Simulation summary

HfN in Fm3̄m, Cl bound to the Hf vacancy by r²SCAN (remark: not checked against measurements; the small cell strains the interstitial, raising its energy) => log10 of the vacancy concentration per host atom required to trap 50% of the Cl at 100 °C -53.1, log10 of the vacancy concentration per host atom required to trap 50% of the Cl at 400 °C -29.6, log10 of the vacancy concentration per host atom required to trap 50% of the Cl at 800 °C -18.8
AlCV₂ in P6₃/mmc, Cl bound to the Al vacancy by r2SCAN+rVV10 on rescaled r2SCAN geometries (remark: not checked against measurements) => log10 of the vacancy concentration per host atom required to trap 50% of the Cl at 100 °C -53.1, log10 of the vacancy concentration per host atom required to trap 50% of the Cl at 400 °C -29.9, log10 of the vacancy concentration per host atom required to trap 50% of the Cl at 800 °C -19.2
CoSi in P2₁3, Cl bound to the Si vacancy by r2SCAN+rVV10 on rescaled r2SCAN geometries (remark: not checked against measurements; the small cell strains the interstitial, raising its energy) => log10 of the vacancy concentration per host atom required to trap 50% of the Cl at 100 °C -96.1, log10 of the vacancy concentration per host atom required to trap 50% of the Cl at 400 °C -53.4, log10 of the vacancy concentration per host atom required to trap 50% of the Cl at 800 °C -33.7